WO3 in Pm-3m, +1.6% biaxial strain in the (110) plane, other dimensions held by HSEsol => calculated lowest direct bandgap 2.671 eV; vs observed: unstrained WO3 (P21/c): smallest direct gap 3.5 eV (direct optical gap, photoelectrochemical)
Si5GeN8 in Pm by DFT-PBEsol => calculated lowest direct bandgap 4.148 eV
AuAsSn2O6 in Pmm2 by DFT-PBEsol => calculated lowest direct bandgap 0.375 eV
Mg2AsBr in No. 160 by DFT-HSE06 => calculated lowest direct bandgap 0.821 eV